Simulation summary

| compound | space group | method | effective mass of electrons in the (001) plane [mₑ] | effective mass of electrons along the crystallographic c axis [mₑ] |
|---|---|---|---|---|
| SrSn2Se3 | P-3m1 | r2SCAN+rVV10 | 0.19 | 0.42 |